{"formula": "Sc₄InC₂S", "sg": "P-6m2, #187", "case": "neutral N in an interstitial position, 32-atom supercell, referenced to the pure elements", "xc": "HSE06", "remark": "doubtful: it includes the strain energy of another functional's geometry", "formation energy [eV]": 0.05}
{"formula": "Sr6GeN2", "sg": "C2/m", "case": "(010) surface, 10.5 Å film", "xc": "PBEsol", "DOS near E_F (about ±0.2 eV) [states/eV per atom]": 0.522}